Calculated properties

Compound & Case & Method & Remark & Result \\
\hline
the reaction Al(CH3)3I* + MoO2I* → Al(CH3)2I* + MoO2(CH3)I* on Mo(111) & - & harmonic transition-state theory on RPBE//rev-vdW-DF2 & a pose with a barely broken bond is lower; the path may rise further; only an estimate, as no saddle converged & log10 of the forward rate constant in s⁻¹ at 200 °C, per site at unit coverages -0.4; log10 of the forward rate constant in s⁻¹ at 300 °C, per site at unit coverages 1.9; log10 of the forward rate constant in s⁻¹ at 400 °C, per site at unit coverages 3.5 \\
Co(CO)$_4$* → Co(CO)$_3$* + CO* on Si-terminated CoSi$_2$(111) with 3.6 CO nm⁻² preadsorbed & surface cell area 1.12 nm² & harmonic transition-state theory on optB88-vdW//rev-vdW-DF2 & the same calculation in rev-vdW-DF2 missed its lab check on clean surfaces' barriers; the barrier may be far too high, as the top wasn't joined to the reactant; no saddle, as the path falls straight to the products; may be too fast, as any rise to the separated fragments isn't counted & log10(k$_1$/s⁻¹), forward step, T = 200 °C 9.2; log10(k$_1$/s⁻¹), forward step, T = 300 °C 9.9; log10(k$_1$/s⁻¹), forward step, T = 400 °C 10.4 \\